Calculated properties

Formula, Symmetry, System, Method, Remark, Result
InGaZnO4 with an amorphous structure, -, "O atom (bonded to 1 In, 1 Ga and 2 Zn; to 1 Ga and 2 Zn without the defect; 3.81 Å from the defect) at interstitial H (charge -1; as a hydroxyl; nearest metals Zn at 2.2 Å, Ga at 2.4 Å, Ga at 2.6 Å, In at 2.7 Å and Ga at 3.1 Å)", HSE06 on r2SCAN geometries, "such values missed their lab check; a learned potential made the glass; the structure isn't a minimum in HSE06; metals trap two of the electrons, and in HSE06 such forms are almost never as stable as charge +1; includes a lasting rearrangement of the glass", quadrupole coupling C_Q of ¹⁷O -4.56 MHz
"monoclinic ZrO2, space group P21/c, with Ge substituted on 6.25% of the cation sublattice", -, "clamped to the polar phase's (111) plane at -2% biaxial strain, in its own lowest orientation, one quasi-random Zr30Ge2O64 cell", r2SCAN+rVV10, not checked against measurements; the monoclinic phase is strongly distorted, energy relative to the polar Pca21 film -23.9 meV per formula unit
"amorphous SiO2 with 4.1 OH per nm², carrying the product of O-H* + Ru(dmpd)2 → O-Ru(dmpd)* + Hdmpd", -, "reaction Ru(dmpd)* + H2 → RuH* + Hdmpd, 1.45 nm² cell, gas at 10 Pa", transition-state theory on rev-vdW-DF2//r2SCAN+rVV10, not checked against measurements; one patch of a glass that a learned potential made; the precursor's own reaction is doubtful; the slab has a lower form, Arrhenius activation energy of desorption of the gaseous product (250 °C) 3.00 eV; log10 of the rate constant of desorption of the gaseous product in s⁻¹ (250 °C) -8.2
perovskite-phase BaTiO3 with Zr occupying 5 of the Ti sites in 8 formula units, -, "one quasi-random cell, stress-free, space group Pm, pseudocubic axes a ≤ b ≤ c", GGA-PBEsol, "not checked against measurements; functionals give different space groups; the cell is polar, so this may be a frozen ferroelectric's response; includes local shifts around the defects", ionic polarization from formal charges 11.1 μC/cm²
the reaction AlCpI2* → AlCpI* + I* on Al-terminated Al3Ta(110), -, -, r2SCAN+rVV10//rev-vdW-DF2, the same calculation in rev-vdW-DF2 missed its lab check; the top lies below the separated reactants or products, activation barrier from the adsorbed reactant 0.28 eV; energy of the transition state relative to the gas-phase reactant -2.30 eV
gas-phase ion-pair formation e⁻ + Mo(CO)2(CNMe) → Mo(CO)(CNMe)⁻ + CO⁺ + e⁻, -, CNMe: methyl isocyanide, B2GP-PLYP-D3(BJ)//ωB97X-D3(BJ), not checked against measurements; spin-contaminated, thermochemical threshold energy at 0 K 15.70 eV
elementary step Ti(NH3)Br3* → Ti(NH2)Br3* + H* at the N/Ti-terminated (100) surface of TiN, -, -, optB88-vdW//rev-vdW-DF2, this method puts whole depositions too far uphill, reaction energy (each species adsorbed separately) -0.67 eV
amorphous 1:2:1 indium-gallium-zinc oxide, -, "Ga atom (bonded to 4 O; 3.18 Å from the defect) (the higher in shift of 2 such) at interstitial H (charge +1; as a hydroxyl; nearest metals Zn at 2.5 Å, Zn at 2.5 Å, Zn at 2.5 Å, Ga at 3.2 Å and Ga at 3.2 Å)", r²SCAN, "not checked against measurements; a learned potential made the glass; without the cell's charged background, about 0.2 eV higher per unit of positive charge; with the core hole its sign may differ", initial-state Ga 1s binding-energy shift (relative to its element's mean in the defect-free film) 0.15 eV; initial-state Ga 1s binding-energy shift (relative to the same atom without the defect) -0.02 eV
Cl-passivated Si(001)-(2×1) with +1.5% biaxial in-plane strain, -, "reaction SiCl2(g) + Cl* → SiCl3* (insertion in a surface bond) at a surface Si atom, 2.44 nm² cell", transition-state theory on ωB97M-V//r2SCAN+rVV10 with a CCSD(T) cluster correction, not checked against measurements, "log10 of the rate of crossing the barrier in s⁻¹ (from the gas at 1 Torr, per free site, 400 °C) -1.1; log10 of the rate of crossing the barrier in s⁻¹ (from the gas at 1 Torr, per free site, 600 °C) -0.5; log10 of the rate of crossing the barrier in s⁻¹ (from the gas at 1 Torr, per free site, 800 °C) -0.1; log10 of the rate of crossing the barrier in s⁻¹ (from the gas at 1 Torr, per free site, 1000 °C) 0.2; log10 of the rate constant of crossing the barrier in s⁻¹ (from the adsorbed state, 400 °C) 7.7; log10 of the rate constant of crossing the barrier in s⁻¹ (from the adsorbed state, 600 °C) 8.6"
hydroxyl-terminated α-Al2O3(0001) at a bridging OH coverage of 15.3 nm⁻², -, "O atom (in C2H6AlO3; bonded to C and O; accepting an H bond from O) of the adsorbed product of the step O-AlMe2* + O3 → O-AlMe(CH2-OOOH)* (earlier: AlMe3 monomer binds at O-H and loses Me as CH4), coverage 0.73 per nm²", r2SCAN ΔSCF on r2SCAN+rVV10 geometries, "not checked against measurements; the product may have lower forms; less sure, as electrons probably drifted into a level that the hole pulls down", core-level O 1s binding-energy shift (relative to O bonded to O in gaseous O3) -4.27 eV; final-state (screening) part of the O 1s shift (relative to O bonded to O in gaseous O3) -1.99 eV
two H trapped at one O vacancy in amorphous In–Ga–Zn–O with an In:Ga:Zn cation ratio of 5:1:3, -, mean over sites, HSE06 (relaxed in HSE06), a learned potential made the glass; not checked against measurements, "lowest single-hop barrier (charge 0, H moves among the metals) 0.84 eV"
surface reaction CH3OH(ad) → CH2OH(ad) + H(ad) on ethylbenzene-modified Mo(110) (1.7 molecules nm⁻²), -, "1.75 nm² cell, PhEt: ethylbenzene", harmonic transition-state theory on r2SCAN+rVV10//rev-vdW-DF2, the same calculation in rev-vdW-DF2 missed its lab check on clean surfaces' barriers; the search may have missed a lower arrangement of the layer; any barrier to entering the layer is left out, "log10 of the reaction probability per collision from the gas (300 °C, if the layer doesn't block it) -2.5"
Ge–Si bond cleavage in GeH(SiH3)F-SiH3 (a cluster model of SiGe) by HF2⁻ in aqueous solution, -, "3 further explicit waters, etchant at 1 mol/L, associative path", r2SCAN-D4/SMD//B3LYP-D4, "this method missed its lab check; rough, as its top isn't a saddle; ωB97M-V's barriers for Ge and SiGe are far above those from measured etch rates", "Gibbs energy barrier at 25 °C (largest rise from the reactants or any minimum reached first) 142.7 kJ/mol; log10 of the Eyring rate per bond in s⁻¹ (25 °C, 1 mol/L of etchant) -12.2"
LN (LiNbO3), R3c, "LiNbO3-type structure, in compression along [10-10], other stresses relaxed", r²SCAN, not checked against measurements; approximate; only a few wavevectors were tested, true stress at the first instability (an elastic one) 40.6 GPa; engineering compressive strain at the first instability 16.6 %
elementary step SiH2* → SiH* + H* at the Co/Si-terminated (100) surface of CoSi, -, -, optB88-vdW//rev-vdW-DF2, not checked against measurements, reaction energy (each species adsorbed separately) 0.25 eV
perovskite-phase SrTiO3 with Zn occupying 1 of the Sr sites in 4 formula units, -, "stress-free, space group Pm, pseudocubic axes a ≤ b ≤ c, single domain at 0 K and fixed strain", GGA-PBEsol, "the same calculation in r2SCAN+rVV10 missed its lab check; the cell is polar, so this may be a frozen ferroelectric's response; omits the quantum motion that keeps real SrTiO3 non-polar", mean static permittivity 64.4; static permittivity along a 66.5; static permittivity along b 103; static permittivity along c 23.7
wurtzite GaN with 4.17% Mg and 4.17% Zr on the cation sublattice, -, "stress-free, one quasi-random Ga44Mg2Zr2N48 cell, uniform polarization reversal through the layered hexagonal structure", HSE06 on r2SCAN+rVV10 geometries, not checked against measurements, switching barrier 415.7 meV per formula unit
gas-phase ligand exchange Mo(CH2CHCH2)Cp(CO)2 + Si2H6 → MoHCp(CO)2 + CH2CHCH2SiH2SiH3, -, -, transition-state theory with Eckart tunneling on PBE0-D3(BJ)//ωB97X-D3(BJ), not checked against measurements, "log10 of the rate constant in cm³ molecule⁻¹ s⁻¹ (100 °C, high-pressure limit) -36.5; log10 of the rate constant in cm³ molecule⁻¹ s⁻¹ (200 °C, high-pressure limit) -32.0; log10 of the rate constant in cm³ molecule⁻¹ s⁻¹ (300 °C, high-pressure limit) -29.0; log10 of the rate constant in cm³ molecule⁻¹ s⁻¹ (400 °C, high-pressure limit) -26.9"
"Al0.75Sc0.25N in the flat-layer P6_3/mmc-type hexagonal structure (planarity imposed), with Zn on 2.08% and Si on 2.08% of cation sites", -, "stress-free, one quasi-random Al34Sc12SiZnN48 cell", HSE06 on r2SCAN+rVV10 geometries, not checked against measurements, energy relative to the wurtzite phase 120.7 meV per formula unit
cubic aluminium phosphide, -, point defect Sb_P, r2SCAN with HSE06 band edges, not converged with the cell's size, transition level above valence band (+1/0) 0.33 eV; transition level below conduction band (+1/0) 1.95 eV
amorphous In-Ga-Zn oxide (In:Ga:Zn = 4:1:1), -, "O atom (of a hydroxyl; neighbours In at 2.20 Å (which has 6 O), Zn at 2.23 Å (4 O), In at 2.33 Å (6 O); H at 0.974 Å; 0.97 Å from the defect) at interstitial H (charge +1; as a hydroxyl; nearest metals In at 2.6 Å, Zn at 2.6 Å, In at 2.7 Å, In at 2.8 Å and Ga at 3.2 Å)", LAK ΔSCF on r2SCAN geometries, "a learned potential made the glass; without the cell's charged background, about 0.2 eV higher per unit of positive charge", core-level O 1s binding-energy shift (relative to its element's mean in the defect-free film) 2.24 eV
intermediate in the aqueous cleavage of the Si-O bond of Si(OSiH3)(CH3)2-OSiH3 (a cluster model of a low-k organosilicate) by OH⁻, -, "3 further explicit waters, etchant at 1 mol/L, associative path; at this point: adduct", B3LYP-D4/C-PCM, -, Si-O distance (bond to the leaving group) 1.833 Å
P21/c Hf0.5Zr0.5O2 with 6.25% of the cations replaced by In and 6.25% by Ta, -, "stress-free, one quasi-random Hf14Zr14In2Ta2O64 cell", r2SCAN+rVV10, not checked against measurements, energy relative to the polar Pca21 phase -32.2 meV per formula unit
body-centered cubic niobium metal, -, r2SCAN structure, HSE, -, mean Fermi velocity 7.78 ×10⁵ m/s
aqueous oxidation of the Si-H bond of Si(OSiH3)3-H (a cluster model of silicon's native oxide) by H2O2 with NH3, -, "3 further explicit waters, etchant at 1 mol/L, its parts already together, multistep oxidation", r2SCAN-D4/SMD//B3LYP-D4, this method missed its lab check; the change with temperature is unreliable, "log10 of the Eyring rate per bond in s⁻¹ (80 °C, 1 mol/L of preassociated etchant) 2.3"
cleavage of the Si–N bond of the silicon nitride cluster model Si(NH2)3-NHSiF3 by HF in aqueous solution, -, "3 further explicit waters, etchant at 1 mol/L, associative path", B3LYP-D4/C-PCM, "this method missed its lab check; probably overstates the barrier, as another protonated group would leave first; ωB97M-V's Si-N barriers are far below those from measured etch rates", Gibbs energy rise at 25 °C (between the two points that set ωB97M-V's barrier) 89.1 kJ/mol
zinc-blende indium(III) arsenide, F-43m, point defect Si_In, r2SCAN+rVV10 with HSE06 band edges, this method missed its lab check, highest stable charge 1 e; lowest stable charge 0.00 e
the gas-phase dissociative electron attachment e⁻ + HfCp(OH)2 → Hf(OH)2⁻ + Cp, -, -, B2GP-PLYP-D3(BJ)//ωB97X-D3(BJ), not checked against measurements, thermochemical threshold energy at 0 K 4.18 eV
gas-phase ion-pair formation e⁻ + Ga(allyl)3 → Ga(allyl)2⁺ + allyl⁻ + e⁻, -, -, ωB97M-V//ωB97X-D3(BJ), not checked against measurements, thermochemical threshold energy at 0 K 7.87 eV
the gas-phase reaction ZnMe(NEtMe) → ZnHMe + MeN=CHMe, -, -, transition-state theory on r2SCAN-D4//PBE0-D3(BJ), not checked against measurements, log10 of the high-pressure rate constant in s⁻¹ (200 °C) -3.8; log10 of the high-pressure rate constant in s⁻¹ (300 °C) -0.8; log10 of the high-pressure rate constant in s⁻¹ (400 °C) 1.4
amorphous 4:2:3 indium-gallium-zinc oxide, -, "In atom (bonded to 5 O at 2.02 to 2.23 Å), defect-free, quenched sample 5", LAK on r2SCAN geometries, "such values missed their lab check, which had only other elements; a learned potential made the glass", quadrupole coupling C_Q of ¹¹⁵In -236 MHz
reaction Ta(N(CH3)2)2* + H* → Ta(N(CH3)2)* + HN(CH3)2* on N-terminated ε-TaN(10-11), -, -, RPBE//rev-vdW-DF2, "the saddle is only one stage's, and another may be higher; DFT didn't follow the whole path", activation barrier from the separately adsorbed reactants 2.27 eV